Q: What does DFT-LDA give for marshite (CuI)?
A: The hole mass (harmonic mean over directions) is 0.349 m_e.
Experiment gives CuI (F-43m) a hole mass of 1.4 m_e (from emission band temperature shift, exciton-electron collision emission).

Task: estimate the DFT (PBEsol) result for C4 Si3 Sn1 in No. 25.
Answer: electron effective mass 0.29 m_e

Task: estimate the DFT (PBEsol) result for Ba2YTaF12 in C222 (remark: doubtful).
Answer: electron effective mass 6.67 m_e

Q: What does DFT (PBEsol) give for HfZrO4 in I41/a (+1.2% uniaxial strain along [001])?
A: The electron effective mass is 0.84 m_e.

Task: estimate the PBE+U result for Ca2 O5 Pd1 V1 in No. 2.
Answer: volume 12 Å³/atom

Task: estimate the r2SCAN meta-GGA result for ZnAl2 in P-3m1 (-3% biaxial strain in the (0001) plane) (remark: doubtful: the k-mesh, or the interpolation on it, may be too coarse; without LO-TO splitting).
Answer: highest zone-center phonon 280 cm-1

Q: What does r2SCAN meta-GGA give for a nanosheet of Hf2 Se6 Ti1 (uniaxially strained by +2% along a shortest lattice vector, transverse dimensions unchanged)?
A: The mean distance to the nearest neighbour is 2.617 Å, the height between the outermost atoms is 3.116 Å, the shortest distance from Hf to its first shell of neighbours is 2.640 Å and the longest distance from Hf to its first shell of neighbours is 2.682 Å.

Task: estimate the rev-vdW-DF2 result for Mo1 Se2 Te2 W1 in No. 187 (+1% isotropic strain within the (0001) plane) (remark: doubtful).
Answer: hole mass (harmonic mean over directions) 1.050 m_e

Task: estimate the r2SCAN meta-GGA result for Cr1 N2 Nb1 in No. 187.
Answer: formation energy -0.8 eV/atom

Q: What does r2SCAN meta-GGA give for BaMg2P2 in P-3m1 (+1.5% biaxial strain in the (0001) plane)?
A: The hole mass (harmonic mean over directions) is 0.402 m_e.

Q: What does DFT (PBEsol) give for O6 Ti1 V3 in No. 146?
A: The density is 5.090 g/cm³, the mean distance to the nearest neighbour is 1.950 Å, the lattice constant a is 4.889 Å, the lattice constant c is 14.03 Å and the mean distance from the V site to its 6 nearest neighbours is 1.997 Å.

Task: estimate the DFT (PBE) result for a nanosheet of S1 Se1 Zr1.
Answer: electron affinity 5.1 eV

Task: estimate the optB88-vdW result for Na4CaCS in P-6m2 (remark: doubtful).
Answer: density of states within about 0.2 eV of the Fermi level 0.118 states/eV per atom

Task: estimate the HSE06 hybrid DFT result for Co1 Mg1 O2 in No. 31 (remark: not the ground state).
Answer: largest spin moment on one atom 2.518 μB

Task: estimate the DFT (PBEsol) result for FeB-type TiSi in No. 62.
Answer: volume 15 Å³/atom

Q: What does DFT (PBE) give for In2 S1 Se1 in No. 164?
A: The theoretical smallest direct gap is 0.562 eV.